First-principles data

According to DFT (PBEsol), a neutral N-site vacancy (site 7 of 7) in Sc4In3N7 in No. 8 (42-atom cell) has a mean outward shift of the defect site's first shell of neighbours of 0.055 Å and a largest shift of a host atom of 0.124 Å.
At the PBE+D3(BJ) level, a neutral Se-site vacancy (site 1 of 3) in ordered WS0.5Se1.5 in No. 156 (24-atom cell) shows a mean outward shift of the defect site's first shell of neighbours of -0.079 Å and a largest shift of a host atom of 0.099 Å.
According to DFT (PBE), neutral Si on the Cr site in C40 chromium disilicide (27-atom cell) has a mean outward shift of the defect site's first shell of neighbours of 0.027 Å and a largest shift of a host atom of 0.213 Å.
According to DFT (PBEsol), a neutral Hf-site vacancy (site 3 of 3) in Hf5ZrN6 in No. 10 (24-atom cell) has a mean outward shift of the defect site's first shell of neighbours of 0.096 Å and a largest shift of a host atom of 0.102 Å.
At the DFT (PBEsol) level, neutral Ga on the In site in ordered In0.25Ga0.5Al0.25P in No. 115 (32-atom cell) shows a mean outward shift of the defect site's first shell of neighbours of -0.135 Å and a largest shift of a host atom of 0.136 Å.
At the DFT (PBEsol) level, a neutral Pd-site vacancy in full-Heusler LiPd2Ge (32-atom cell) shows a mean outward shift of the defect site's first shell of neighbours of -0.150 Å and a largest shift of a host atom of 0.313 Å.
At the DFT (PBEsol) level, a neutral Pb-on-Se antisite in Pb2SSe in R-3m (52-atom cell) shows a mean outward shift of the defect site's first shell of neighbours of 0.054 Å and a largest shift of a host atom of 0.059 Å.
At the DFT (PBEsol) level, neutral In on the Li site (next to 4 Ir and 4 Li) in Li2IrIn in No. 216 (32-atom cell) shows a mean outward shift of the defect site's first shell of neighbours of 0.022 Å and a largest shift of a host atom of 0.061 Å.